Within HSE06, Fe2O(PO4) in C2/c is found to have a net spin moment of 0.00 μB/atom.
Ca7TiN6 in Ibam was studied in r²SCAN, where its net spin moment equals 0.00 μB/atom.
Within r²SCAN+U, Co3In2O8 in C2/m is found to have a net spin moment of 0.00 μB/atom.
Within r²SCAN, LaRh6GaGe3 in P-6m2 is found to have a net spin moment of 0.00 μB/atom.
Within r²SCAN, Y7Al24CrO48 in C2 (remark: the magnetic order is undecided) is found to have a net spin moment of 0.04 μB/atom.
akimotoite (magnesium metasilicate) was studied in r²SCAN, where its net spin moment equals 0.00 μB/atom.
Within r²SCAN, SrCa7Ce8Re8H48 in F-43m (remark: the magnetic order is undecided) is found to have a net spin moment of 0.11 μB/atom.
Ti5Mo3 in Pmm2 was studied in r²SCAN, where its net spin moment equals 0.00 μB/atom.
CaCo2Si3 in I4/mmm was studied in r²SCAN (remark: the magnetic order is undecided), where its net spin moment equals 0.03 μB/atom.
Within r²SCAN+rVV10, Mg4TeSe2S in P-4m2 is found to have a net spin moment of 0.00 μB/atom.
Within r²SCAN, Sc4Rh2In5 in P2/m is found to have a net spin moment of 0.00 μB/atom.
La2Ge3 in P-1 was studied in r²SCAN, where its net spin moment equals 0.00 μB/atom.
Within HSE06+D3, Mg2NbN3 in Cmcm is found to have a net spin moment of 0.00 μB/atom.
Within r²SCAN, Y7Sn3C2 in I4/mmm is found to have a net spin moment of 0.00 μB/atom.
DyBiBr6 in C2 was studied in r²SCAN+rVV10 (remark: 4f moments left out), where its net spin moment equals 0.00 μB/atom.
Within r²SCAN, Sr3(BO3)2 in C2/m is found to have a net spin moment of 0.00 μB/atom.
Within r²SCAN, Ag8Ta(BC4N4)7(CN)4 in R3 (remark: the magnetic order is undecided) is found to have a net spin moment of 0.03 μB/atom.
DyNiSn in Pnma was studied in r²SCAN (remark: 4f moments left out), where its net spin moment equals 0.00 μB/atom.
Within HSE06, Al8SnGe7O28 in P1 is found to have a net spin moment of 0.00 μB/atom.
Within HSE06, Zr8Ge7SiO32 in I-4 is found to have a net spin moment of 0.00 μB/atom.
Cu2ZnSiTeSe3 in P1 was studied in r²SCAN+rVV10, where its net spin moment equals 0.00 μB/atom.
Bi3InO7 in C2221 was studied in HSE06, where its net spin moment equals 0.00 μB/atom.
Nd5Co2O12 in C2/m was studied in r²SCAN (remark: 4f moments left out; the magnetic order is undecided), where its net spin moment equals 0.16 μB/atom.
Within r²SCAN, Pd5GaAl2 in Cmmm is found to have a net spin moment of 0.00 μB/atom.
Within r²SCAN, Sc2NiSi in Amm2 is found to have a net spin moment of 0.00 μB/atom.
Within HSEsol, Sr2Zn3O5 in Amm2 is found to have a net spin moment of 0.00 μB/atom.
Within r²SCAN, Gd8Lu7ScO24 in P-1 (remark: the magnetic order is undecided) is found to have a net spin moment of 0.00 μB/atom.
Y2S in P4/nmm was studied in r²SCAN, where its net spin moment equals 0.00 μB/atom.
Within r²SCAN, Zr5Ga4 in P63/mcm is found to have a net spin moment of 0.00 μB/atom.
SrCaSmBiO6 in Pc was studied in r²SCAN+rVV10 (remark: 4f moments left out), where its net spin moment equals 0.00 μB/atom.
Be2Si2As3P in C2 was studied in HSE06, where its net spin moment equals 0.00 μB/atom.
Within HSE06, LiCaAs in Pnma is found to have a net spin moment of 0.00 μB/atom.